Simulation summary

rVV10 gives Ni₂Pd₂Co₃ (R3m, No. 160) (+1.6% (0001) biaxial strain) a density of states within about 0.2 eV of the Fermi level of 1.369 states/eV per atom, a spin polarisation near the Fermi level of -74.34 % and a largest spin moment on one atom of 1.809 μB.

optB88-vdW predicts that SnSi₇ (P3m1, No. 156) (+2% biaxial strain parallel to (0001), zero out-of-plane strain) has a density of states within about 0.2 eV of the Fermi level of 0.070 states/eV per atom.

DFT (PBEsol) gives a 2D sheet of VTiS₂Se₂ a density of states within about 0.2 eV of the Fermi level of 0.573 states/eV per atom and a spin polarisation near the Fermi level of 11.85 %.

DFT (PBEsol) gives ZnGeSi2N4 (I-4) (at 1.5 GPa) a density of states within about 0.2 eV of the Fermi level of 0.087 states/eV per atom.

DFT (PBE) predicts that A15 PtNb₃ (Pm3̄n, No. 223) has a density of states within about 0.2 eV of the Fermi level of 1.212 states/eV per atom.

DFT (PBE) gives Pd₂BaPAs (P4/mmm, No. 123) (remark: doubtful) a density of states within about 0.2 eV of the Fermi level of 0.409 states/eV per atom.

MS2 gives Ni₂PBr (R3m, No. 160) a density of states within about 0.2 eV of the Fermi level of 0.975 states/eV per atom, a mean Fermi velocity of 2.743 10⁵ m/s, a spin polarisation near the Fermi level of -41.92 % and a largest spin moment on one atom of 1.093 μB.

DFT (r2SCAN) gives SnZrTe₄ (P3m1, No. 156) (lattice fixed to that of TiSnTe₄) a density of states within about 0.2 eV of the Fermi level of 0.347 states/eV per atom.

DFT (LDA) predicts that Nb₂Ta₃P₅ (Cm, No. 8) has a density of states within about 0.2 eV of the Fermi level of 0.169 states/eV per atom.

TPSS gives CrTaP₈ (C2, No. 5) a density of states within about 0.2 eV of the Fermi level of 0.251 states/eV per atom.

DFT (PBE) predicts that Ba2RuNbO6 (P4/mmm) has a density of states within about 0.2 eV of the Fermi level of 0.258 states/eV per atom and a largest spin moment on one atom of 0.944 μB.

DFT (PBEsol) gives Al₂Cu₃Pd₃ (R3̄m, No. 166) (pressurized to 4 GPa) a density of states within about 0.2 eV of the Fermi level of 0.348 states/eV per atom.

DFT (LDA) gives FeB-type MnB (Pnma, No. 62) a density of states within about 0.2 eV of the Fermi level of 0.492 states/eV per atom, a spin polarisation near the Fermi level of 29.64 % and a largest spin moment on one atom of 1.914 μB.

revTPSS gives CoPt2NiSi4 (Pm) a density of states within about 0.2 eV of the Fermi level of 0.295 states/eV per atom.

DFT (PBEsol) gives CrZrN₂ (P4/mmm, No. 123) a density of states within about 0.2 eV of the Fermi level of 0.352 states/eV per atom, a mean Fermi velocity of 5.739 10⁵ m/s, a spin polarisation near the Fermi level of 21.73 % and a largest spin moment on one atom of 2.414 μB.

DFT (PBEsol) predicts that Co₂Ru₂TiTa (Imm2, No. 44) has a density of states within about 0.2 eV of the Fermi level of 1.208 states/eV per atom.

DFT (r2SCAN) gives a 2D sheet of Nb₂PdTe₆ (under an in-plane biaxial strain of -1.5%) a density of states within about 0.2 eV of the Fermi level of 0.252 states/eV per atom, an energy relative to the unstrained cell of 4.182 meV/atom and a mean in-plane stress, positive in tension of -1.024 N/m.

DFT (PBEsol) gives Nb₂Ta₂Si₃Ge (Pm, No. 6) (-0.75% (001) biaxial strain) a density of states within about 0.2 eV of the Fermi level of 0.381 states/eV per atom, an energy relative to the unstrained cell of 1.143 meV/atom and a mean in-plane stress, positive in tension of -1.349 GPa.

DFT (PBEsol) predicts that Sn₂ZnNa₆ (C2/m, No. 12) (+1.2% (010) biaxial strain) has a density of states within about 0.2 eV of the Fermi level of 0.122 states/eV per atom, an energy relative to the unstrained cell of 0.785 meV/atom and a mean in-plane stress, positive in tension of 0.449 GPa.

DFT (PBE) predicts that PtNi3Ge4 (Pm) (-1% biaxial strain in the (100) plane) has a density of states within about 0.2 eV of the Fermi level of 0.342 states/eV per atom, an energy relative to the unstrained cell of 1.550 meV/atom and a mean in-plane stress, positive in tension of -1.710 GPa.

DFT (r2SCAN) gives Al2Rh (P4/mmm) a density of states within about 0.2 eV of the Fermi level of 0.378 states/eV per atom and a mean Fermi velocity of 7.674 10⁵ m/s.

DFT (LDA) predicts that VTaN₂ (P6̄m2, No. 187) (-2% (0001) biaxial strain) has a density of states within about 0.2 eV of the Fermi level of 0.080 states/eV per atom.

r2SCAN+rVV10 gives AlBNAs (P3m1) a density of states within about 0.2 eV of the Fermi level of 0.108 states/eV per atom.

DFT (LDA) predicts that fcc Ca (Fm-3m) (at 2 GPa) has a density of states within about 0.2 eV of the Fermi level of 1.074 states/eV per atom, a mean Fermi velocity of 2.876 10⁵ m/s, a Drude plasma energy (mean over directions) of 2.312 eV and a resistivity times mean free path, ρλ (mean over directions) of 24.93 10⁻¹⁶ Ω m².

LAK predicts that SnTiS₃Te (P3m1, No. 156) (+0.5% (0001) biaxial strain) (remark: doubtful) has a density of states within about 0.2 eV of the Fermi level of 0.135 states/eV per atom.

DFT (PBE) gives In₂AuCoLi₄ (R3m, No. 160) a density of states within about 0.2 eV of the Fermi level of 0.557 states/eV per atom, a spin polarisation near the Fermi level of -29.19 % and a largest spin moment on one atom of 0.717 μB.

DFT (PBE) gives a 2D sheet of Nb₃Se₄ a density of states within about 0.2 eV of the Fermi level of 0.665 states/eV per atom.

LDA (VWN) predicts that Ge₂Al₂Te₅ (P3̄m1, No. 164) (pressurized to 4 GPa) (remark: doubtful) has a density of states within about 0.2 eV of the Fermi level of 0.153 states/eV per atom.

DFT (PBE) gives FeB-type TiSi (Pnma) (+1% biaxial strain in the (100) plane) a density of states within about 0.2 eV of the Fermi level of 0.300 states/eV per atom.

DFT (PBEsol) gives WTaTi (Imma, No. 74) (ε_[001] = -3.6%, uniaxial) a density of states within about 0.2 eV of the Fermi level of 0.906 states/eV per atom, an energy relative to the unstrained cell of 13.45 meV/atom and a uniaxial stress, positive in tension of -7.190 GPa.

DFT (PBEsol) gives HfNb2TiC4 (C2/m) (-1.5% biaxial strain in the (100) plane, other dimensions held) a density of states within about 0.2 eV of the Fermi level of 0.313 states/eV per atom, an energy relative to the unstrained cell of 11.47 meV/atom and a mean in-plane stress, positive in tension of -11.16 GPa.

vdW-DF-cx gives Ru (pressurized to 8 GPa) a density of states within about 0.2 eV of the Fermi level of 0.747 states/eV per atom and a mean Fermi velocity of 7.195 10⁵ m/s.